Computed values

Pt5Cu6Ag (Cmmm, No. 65) / r2SCAN / 5d orbital population per Pt atom (occupied states): 9.2 / centroid of the occupied Pt 5d PDOS (EF = 0): -2.88 eV / 3d orbital population per Cu atom (occupied states): 9.7 / centroid of the occupied Cu 3d PDOS (EF = 0): -2.28 eV / 4d orbital population per Ag atom (occupied states): 9.8 / centroid of the occupied Ag 4d PDOS (EF = 0): -4.77 eV